Computed values

F on O's site in amorphous InGaZnO4 (at an O site originally bonded to Zn at 1.91 Å, In at 2.16 Å, In at 2.16 Å, In at 2.29 Å) was studied in HISS (remark: a learned potential made the glass; not checked against measurements; one site in one model), where its Fermi level, counted upwards from the conduction band minimum, at which the ion takes two electrons and parts into a neutral O vacancy and a distant ion (charge +1) equals 0.44 eV.
the chlorine-on-oxygen substitutional defect in Ga₂O₃ (amorphous) (3-fold O site, pre-defect bonds to Ga of 1.79/1.86/1.98 Å) was studied in DFT-HSE06 (remark: a learned potential made the glass; not checked against measurements; one site in one model), where its Fermi level, counted upwards from the conduction band minimum, at which the ion takes two electrons and parts into a neutral O vacancy and a distant ion (charge +1) equals -0.43 eV.